[vdW-DF-C09] InSi2SbO8 (I-4m2): electron effective mass = 0.26 mₑ